Tl2Ag2USe4 (C2/m) by r2SCAN+rVV10 → E_f -0.77 eV/atom